[DD-PBE0 on HSE06 geometries] monoclinic HfO2, tungsten-on-hafnium substitution neighboring a calcium-on-hafnium substitution (WHf–CaHf), charge +1, spin 1/2, about C1 symmetry, nucleus: W with 7 O at 1.81 to 2.30 Å, part of the defect, 3.76 Å from the atom with the most spin (remark: transition-metal guests' couplings missed their lab check; this charge is never the stable one; the PAW potential made test molecules' isotropic parts too large; the isotropic part lacks core polarization): ¹⁸³W isotropic hyperfine coupling constant = -0.36 MHz